Computed values

1. cubic diamond (C), niobium substitutional: DD-RSH-CAM (remark: not converged with the cell's size; less sure for a partly filled d or f shell) (0/-1) CTL above the VBM 3.78 eV, (0/-1) CTL below the CBM 1.78 eV
2. a vacancy of Se beside a vacancy of Se in the same plane in free-standing monolayer 1T-ZrSe2: dielectric-dependent range-separated hybrid r²SCAN (remark: a shallow level, mostly set by the cell's size; depends on the cell's size; such values missed their lab check) (+1/0) CTL above the VBM 1.35 eV, (+1/0) CTL below the CBM 0.47 eV, ε(+1/0) − E_vac -5.14 eV
3. B4C (space group Cm), interstitial tungsten: DFT-HSE06 (remark: a lower state may be missing; spin-orbit coupling matters here, and is left out; less sure for a partly filled d or f shell; the host's gap may be too narrow; this method missed its lab check) (0/-1) CTL above the VBM 2.64 eV, (0/-1) CTL below the CBM 1.16 eV, (-1/-2) CTL above the VBM 3.13 eV, (-1/-2) CTL below the CBM 0.66 eV
4. hexagonal La2O3 (space group P-3m1), Ni on La's site, in its lowest form at each charge: DFT-HSE06 (remark: not checked against measurements) (0/-1) CTL above the VBM 1.68 eV, shift per unit pressure of the (0/-1) defect level measured from the valence band edge, E_T − E_V 8 meV/GPa, rate of change with pressure of E_C − E_T for the (0/-1) level -2 meV/GPa
5. alpha-quartz SiO2 (space group P3_221), missing oxygen atom neighboring boron at the silicon position, total magnetic moment 0 μB for q = +1 and 1 μB for q = 0, metastable configuration at q = 0: DD-r²SCAN (+1/0) CTL above the VBM 6.90 eV, (+1/0) CTL below the CBM 3.68 eV
6. Ru_Hf defect in a free-standing 1T-HfS2 monolayer: DFT-HSE06 (remark: the defect holds the carrier little better than the perfect sheet does; an unsure charge correction; a charge is only barely stable; such values missed their lab check) (+2/+1) CTL above the VBM -0.34 eV, (+2/+1) CTL below the CBM 2.52 eV, ε(+2/+1) − E_vac -7.40 eV
7. beta-Si3N4, tantalum at the silicon position, N↑ − N↓ equivalent to 0 μB at q = +1 and 1 μB at q = 0: DFT-r2SCAN (remark: this method missed its lab check) (+1/0) CTL above the VBM 2.52 eV, (+1/0) CTL below the CBM 2.47 eV
8. Zr_Mo+V_S defect complex in free-standing 2H-MoS2 single layer: r²SCAN+rVV10 with spin–orbit coupling (remark: such values missed their lab check) (-1/-2) CTL above the VBM 1.66 eV, (-1/-2) CTL below the CBM 0.07 eV, ε(-1/-2) − E_vac -4.46 eV
9. alpha-GeSe (space group Pnma), interstitial Cu: DFT-HSE06 (remark: a lower state may be missing; less sure for a partly filled d or f shell; this method missed its lab check) (+1/-1) CTL above the VBM 1.04 eV, (+1/-1) CTL below the CBM 0.33 eV
10. w-AlN, iridium at the aluminum position, ground-state configuration in each charge state: DFT-r2SCAN (remark: not checked against measurements) (+1/0) CTL above the VBM 1.84 eV, shift per unit pressure of the (+1/0) defect level measured from the valence band edge, E_T − E_V 7 meV/GPa, rate of change with pressure of E_C − E_T for the (+1/0) level 35 meV/GPa
11. wurtzite CdS, interstitial ruthenium: DFT-HSE06 (remark: a lower state may be missing; less sure for a partly filled d or f shell; a charge may not be stable; this method missed its lab check) (+3/+2) CTL above the VBM 0.05 eV, (+3/+2) CTL below the CBM 2.18 eV
12. interstitial Cu in amorphous HfSiO4, most stable site in each amorphous cell, cell-averaged: DD-PBE0 on r²SCAN geometries (remark: not checked against measurements; a learned potential made the glass; a charge between them is left out, as it didn't stay on the guest) (+1/-1) CTL above the VBM 5.53 eV
13. monoclinic HfO2 (space group P21/c), Pd on Hf's site, net spin 2 μB at charge +2 and 1 μB at charge +1: DD-r²SCAN (remark: the host itself traps this carrier about as well) (+2/+1) CTL above the VBM 0.74 eV, (+2/+1) CTL below the CBM 5.84 eV
14. an extra Ni atom in amorphous CaMgSi2O6, mean over cells' lowest sites: DFT-r2SCAN (remark: not checked against measurements; a learned potential made the glass; charge or spin leaves the guest in some cells; inside a band) (+3/+2) CTL above the VBM -0.54 eV
15. ordered Sc0.125Al0.875N (space group Cm), arsenic at the nitrogen position, ordered-alloy cell, site 2a, Al coordination number 4, mean interatomic distance to these Al atoms 1.94 Å: DFT-HSE06 (remark: the host's gap may be too narrow) (+2/+1) CTL above the VBM 0.61 eV, (+2/+1) CTL below the CBM 4.76 eV, (+1/0) CTL above the VBM 1.35 eV, (+1/0) CTL below the CBM 4.03 eV
16. Mn_S in free-standing monolayer 2H-WS2: r²SCAN+rVV10 (remark: such values missed their lab check) (+1/0) CTL above the VBM 0.04 eV, (+1/0) CTL below the CBM 1.93 eV, ε(+1/0) − E_vac -5.91 eV, (0/-1) CTL above the VBM 2.02 eV, (0/-1) CTL below the CBM -0.05 eV, ε(0/-1) − E_vac -3.93 eV
17. Cu_Te in free-standing monolayer 2H-MoTe2: r²SCAN+rVV10 (remark: such values missed their lab check) (+1/0) CTL above the VBM 0.18 eV, (+1/0) CTL below the CBM 1.00 eV, ε(+1/0) − E_vac -4.90 eV, (0/-1) CTL above the VBM 0.83 eV, (0/-1) CTL below the CBM 0.34 eV, ε(0/-1) − E_vac -4.25 eV
18. zincblende ZnSe (space group F-43m), interstitial hydrogen: DD-RSH-CAM (remark: this method missed its lab check) (+1/-1) CTL above the VBM 2.01 eV, (+1/-1) CTL below the CBM 1.07 eV
19. diamond cubic Si, interstitial manganese: DFT-HSE06 (remark: a lower state may be missing; less sure for a partly filled d or f shell; this method missed its lab check) (+2/+1) CTL above the VBM 0.40 eV, (+2/+1) CTL below the CBM 0.75 eV, (+1/0) CTL above the VBM 0.96 eV, (+1/0) CTL below the CBM 0.18 eV; vs measured: Si (Fd-3m): defect level above the valence band = 0.24 eV (for Mn, interstitial Mn, double donor, +/++ transition), defect level above the valence band = 0.25 eV (for Mn, double donor +/++, interstitial), defect level above the valence band = 0.75 eV (for Mn, donor (0/+), interstitial), defect level below the conduction band = 0.43 eV (for Mn, donor, interstitial Mn)
20. hexagonal GaN, interstitial rhodium, N↑ − N↓ equivalent to 1 μB at q = +2 and 2 μB at q = +1: DFT-HSE06 (+2/+1) CTL above the VBM 1.48 eV, (+2/+1) CTL below the CBM 1.73 eV
21. β-Ga2O3 (space group C2/m), interstitial Cu: DD-RSH-CAM (remark: a lower state may be missing; less sure for a partly filled d or f shell; the carriers may be the host's own; a charge may not be stable; the host's gap may be too wide; this method missed its lab check) (+3/+2) CTL above the VBM 1.00 eV, (+3/+2) CTL below the CBM 4.75 eV
22. 2H-MoSe2, aluminum at the molybdenum position: r²SCAN+rVV10 with HSE06 band edges (remark: a charge may not be stable; this method missed its lab check) (-2/-3) CTL above the VBM 1.33 eV, (-2/-3) CTL below the CBM 0.06 eV
23. C adsorbed on free-standing monolayer 1T-PtSe2: dielectric-dependent range-separated hybrid r²SCAN (remark: the same atoms are lower as another defect; an unsure charge correction; such values missed their lab check) (+2/+1) CTL above the VBM -0.08 eV, (+2/+1) CTL below the CBM 2.55 eV, ε(+2/+1) − E_vac -6.52 eV
24. N on O's site in amorphous In-Ga-Zn oxide (In:Ga:Zn = 1:2:1), at an O site originally bonded to Ga at 1.86 Å, In at 2.06 Å, In at 2.16 Å: DFT-r2SCAN (remark: a learned potential made the glass; not checked against measurements, and a related check on crystals missed; one site in one model; may include the glass's own relaxation) (+1/-1) CTL above the VBM 0.88 eV
25. GaInZnO4 (space group R3m), interstitial argon: DD-RSH-CAM (remark: the carriers may be the host's own; a lower state may be missing; the host's gap may be too wide; this method missed its lab check) (+2/0) CTL above the VBM 3.12 eV, (+2/0) CTL below the CBM 1.34 eV
26. Mg on Ga's site in free-standing monolayer GaSe: r²SCAN+rVV10 (remark: such values missed their lab check) (+1/0) CTL above the VBM 0.10 eV, (+1/0) CTL below the CBM 2.49 eV, ε(+1/0) − E_vac -5.98 eV, (0/-1) CTL above the VBM 0.92 eV, (0/-1) CTL below the CBM 1.67 eV, ε(0/-1) − E_vac -5.16 eV
27. monoclinic ZrO2 (space group P21/c), Ag on Zr's site, in its lowest form at each charge: DFT-HSE06 (remark: not checked against measurements) (-2/-3) CTL above the VBM 2.80 eV, shift per unit pressure of the (-2/-3) defect level measured from the valence band edge, E_T − E_V 31 meV/GPa, rate of change with pressure of E_C − E_T for the (-2/-3) level -34 meV/GPa
28. an adatom of Sn on free-standing monolayer h-BN: DFT-HSE06 (remark: such values missed their lab check) (+2/+1) CTL above the VBM -1.26 eV, ε(+2/+1) − E_vac -7.83 eV, (+1/0) CTL above the VBM 1.30 eV, ε(+1/0) − E_vac -5.27 eV, (0/-1) CTL above the VBM 4.88 eV, ε(0/-1) − E_vac -1.69 eV
29. an adatom of Ti on free-standing monolayer GeS (puckered): r²SCAN+rVV10 (remark: the same atoms are lower as another defect; such values missed their lab check) (+2/+1) CTL above the VBM -0.26 eV, (+2/+1) CTL below the CBM 2.24 eV, ε(+2/+1) − E_vac -5.60 eV, (+1/0) CTL above the VBM 0.68 eV, (+1/0) CTL below the CBM 1.30 eV, ε(+1/0) − E_vac -4.66 eV
30. zinc-blende GaAs (space group F-43m), interstitial Si: DD-RSH-CAM (remark: a lower state may be missing; the guest may have taken a host atom's site; spin-orbit coupling matters here, and is left out; a charge may not be stable; this method missed its lab check) (0/-1) CTL above the VBM 1.49 eV, (0/-1) CTL below the CBM 0.08 eV
31. rhombohedral YOF, interstitial nitrogen: r²SCAN with HSE06 band edges (remark: a lower state may be missing; the host's gap may be too narrow) (+2/+1) CTL above the VBM 1.95 eV, (+2/+1) CTL below the CBM 4.69 eV, (+1/-1) CTL above the VBM 2.78 eV, (+1/-1) CTL below the CBM 3.86 eV
32. zincblende ZnTe, interstitial tantalum: DD-RSH-CAM (remark: a lower state may be missing; spin-orbit coupling matters here, and is left out; less sure for a partly filled d or f shell; this method missed its lab check) (+2/+1) CTL above the VBM 1.59 eV, (+2/+1) CTL below the CBM 1.22 eV, (+1/0) CTL above the VBM 2.13 eV, (+1/0) CTL below the CBM 0.68 eV, (0/-1) CTL above the VBM 2.62 eV, (0/-1) CTL below the CBM 0.19 eV